Compound; Space group; Method; Average distance from the Gd site to its 12 nearest neighbors [Å]
GdAg2Zn; C2/c; DFT-PBEsol; 3.100